r²SCAN predicts that the (110) surface of Sr2AgAuO4 (C2/m) (ending in half a plane of SrAg over O) has an outward relaxation of surface Ag atoms relative to the slab center of -0.82 Å and an outward relaxation of surface Sr atoms relative to the slab center of -0.32 Å. r²SCAN predicts that a (110)-oriented Ag1 N1 O5 Te1 surface (Pbcn) (Ag termination above 2 O) has an outward relaxation of surface Ag atoms relative to the slab center of -0.14 Å. r²SCAN predicts that a (100)-oriented Heusler Co2MnSb surface (Fm-3m) (half a layer of MnSb termination above 2 Co) has an outward relaxation of surface Mn atoms relative to the slab center of -0.15 Å and an outward relaxation of surface Sb atoms relative to the slab center of -0.04 Å. r²SCAN gives a (100)-oriented C3 La2 Ni5 surface (P4/mbm) (Ni termination above La) an outward relaxation of surface Ni atoms relative to the slab center of -0.06 Å. r²SCAN gives a (001)-oriented Al2 Ba1 Si2 surface (I4/mmm) (half a layer of Ba termination above Si) an outward relaxation of surface Ba atoms relative to the slab center of -0.47 Å. r²SCAN predicts that a (100)-oriented P1 Rh1 S1 surface (Pca21) (PS termination above Rh) has an outward relaxation of surface S atoms relative to the slab center of 0.01 Å and an outward relaxation of surface P atoms relative to the slab center of -0.10 Å. r²SCAN gives a (10-10)-oriented hcp scandium surface (P63/mmc) (Sc termination above Sc) an outward relaxation of surface Sc atoms relative to the slab center of -0.08 Å. r²SCAN predicts that a (10-10)-oriented C14 HfFe2 surface (P63/mmc) (Hf2Fe termination above 2 Fe) has an outward relaxation of surface Hf atoms relative to the slab center of -0.04 Å and an outward relaxation of surface Fe atoms relative to the slab center of -0.02 Å. r²SCAN predicts that a (10-14)-oriented Ga1 O3 Rh1 surface (R-3) (O termination above 2 O) has an outward relaxation of surface O atoms relative to the slab center of -0.10 Å. r²SCAN gives a (101)-oriented Ba1 Fe1 La2 S5 surface (I4/mcm) (half a layer of S termination above La) an outward relaxation of surface S atoms relative to the slab center of -0.22 Å. r²SCAN gives a (10-10)-oriented C3 Hf2 Zr1 surface (P-3m1) (C (out of HfC) termination above Hf (out of HfC) and ZrC) an outward relaxation of surface C atoms relative to the slab center of -0.30 Å. r²SCAN gives the (100) surface of Na2Zn2Si2O7 (Ama2) (ending in half a plane of Na over O) an outward relaxation of surface Na atoms relative to the slab center of -0.36 Å. r²SCAN gives a (101)-oriented Al1 Pt3 surface (I4/mcm) (Pt termination above PtAl) an outward relaxation of surface Pt atoms relative to the slab center of -0.10 Å. r²SCAN predicts that a (111)-oriented L21 Fe2TiSn surface (half a layer of Sn termination above Fe) has an outward relaxation of surface Sn atoms relative to the slab center of -0.01 Å. r²SCAN gives a (111)-oriented barium samarium niobate surface (Fm-3m) (half a layer of Sm termination above Ba) an outward relaxation of surface Sm atoms relative to the slab center of -0.15 Å. r²SCAN predicts that a (111)-oriented Ni1 Rh2 S4 surface (Fd-3m) (half a layer of Rh termination above Ni) has an outward relaxation of surface Rh atoms relative to the slab center of -0.13 Å. r²SCAN predicts that a (10-11)-oriented Al4 Au1 Ge2 Sr1 surface (R-3m) (half a layer of Sr termination above Al) has an outward relaxation of surface Sr atoms relative to the slab center of -0.01 Å. r²SCAN gives a (011)-oriented yttrium oxytungstate surface (P212121) (half a layer of O termination above half a layer of O and WO) an outward relaxation of surface O atoms relative to the slab center of -0.43 Å. r²SCAN gives a (010)-oriented olivine-type magnesium thioaluminate surface (half a layer of AlS2 termination above MgAlS2) an outward relaxation of surface Al atoms relative to the slab center of -0.44 Å. r²SCAN predicts that the (111) surface of Ti6Ga2O (Fm-3m) (ending in half a plane of O over Ti3Ga) has an outward relaxation of surface O atoms relative to the slab center of -0.24 Å. r²SCAN predicts that a (110)-oriented La1 Pt1 surface (Cmcm) (Pt termination above La) has an outward relaxation of surface Pt atoms relative to the slab center of -0.31 Å. r²SCAN predicts that a (101)-oriented Al1 Y2 surface (Pnma) (Al termination above Y and 2 Y) has an outward relaxation of surface Al atoms relative to the slab center of -0.45 Å. r²SCAN predicts that a (10-14)-oriented Nd1 Sn1 Zn1 surface (P63/mmc) (Zn termination above Sn) has an outward relaxation of surface Zn atoms relative to the slab center of -0.72 Å. r2SCAN+U predicts that a (101)-oriented Fe10 O11 surface (P-1) (O termination above Fe) has an outward relaxation of surface O atoms relative to the slab center of 0.03 Å.